Computed values

tetragonal AsCrCs [P4/nmm] by DFT (r2SCAN) => formation energy -0.4 eV per atom